{"compound": "Hf₂Ga", "space_group": "P6₃/mmc", "method": "DFT (r2SCAN)", "average partial charge on hafnium by Bader partitioning [e]": 0.73, "average partial charge on gallium by Bader partitioning [e]": -1.46}
{"compound": "Au₂AgGa", "space_group": "P4/mmm", "method": "DFT (r2SCAN)", "optical dielectric constant (real part, 633 nm)": -14, "Im(ε) at 633 nm": 16}
{"compound": "La₃Ti₂O₇", "space_group": "Fmmm", "method": "r2SCAN+U", "principal EFG component Vzz at the Ti site [×10²¹ V/m²]": -5.02, "asymmetry parameter of the electric field gradient at Ti": 0.44, "unsigned quadrupole coupling constant (QCC) of Ti [MHz]": 30.0, "highest nuclear quadrupole resonance frequency of titanium [MHz]": 6.30}
{"compound": "CuAg₂", "space_group": "I4/mmm", "method": "DFT (r2SCAN)", "imaginary part of the dielectric constant due to interband transitions at 3 eV": 2.8, "imaginary part of the dielectric constant due to interband transitions at 5 eV": 4.1}
{"compound": "Dion–Jacobson layered perovskite CsSr₂Nb₃O₁₀", "method": "DFT (r2SCAN)", "formation energy [eV/atom]": -3.07}
{"compound": "CsAcW₂O₇", "space_group": "P4/mmm", "method": "r2SCAN+U shifted to the HSE06 gap", "n⊥c (λ = 589 nm)": 2.35, "n (E ∥ c, λ = 589 nm)": 2.24}
{"compound": "Ag₅Ga₄Sn", "space_group": "C2/m", "method": "DFT (r2SCAN)", "hyperbolic spectral bandwidth Δ(ħω) [eV]": 0.00, "mean imaginary part of the interband dielectric function from 800 to 2500 nm": 87}
{"compound": "TlCdVCl₆", "space_group": "C2/c", "method": "r2SCAN+U+rVV10", "formation energy [eV/atom]": -1.36}
{"compound": "SrLaPd₁₀", "space_group": "Pmmm", "method": "DFT (r2SCAN)", "optical absorption per unit volume of a small spherical particle in water between 400 and 700 nm [μm²/μm³]": 17, "optical absorption per unit volume of a small spherical particle in water between 700 and 1350 nm [μm²/μm³]": 4.8}
{"compound": "Th₄GeAsS₂", "space_group": "P2/m", "method": "r2SCAN+rVV10", "optical absorption per unit volume of a small spherical particle in water between 400 and 700 nm [μm²/μm³]": 22, "optical absorption per unit volume of a small spherical particle in water between 700 and 1350 nm [μm²/μm³]": 12}
{"compound": "Cr2Ru3Ir3", "space_group": "Pm", "method": "DFT (r2SCAN)", "electron occupation of the 3d subshell per chromium atom": 5.0, "centroid of the occupied Cr 3d PDOS (EF = 0) [eV]": -2.41, "electron occupation of the 4d subshell per ruthenium atom": 7.2, "centroid of the occupied Ru 4d PDOS (EF = 0) [eV]": -3.19, "electron occupation of the 5d subshell per iridium atom": 7.8, "centroid of the occupied Ir 5d PDOS (EF = 0) [eV]": -3.80}
{"compound": "LiRaLaTeO₆", "space_group": "F4̄3m", "method": "DFT (r2SCAN)", "average partial charge on lithium by Bader partitioning [e]": 0.91, "average partial charge on radium by Bader partitioning [e]": 1.62, "average partial charge on lanthanum by Bader partitioning [e]": 2.23, "average partial charge on tellurium by Bader partitioning [e]": 3.38, "average partial charge on oxygen by Bader partitioning [e]": -1.36}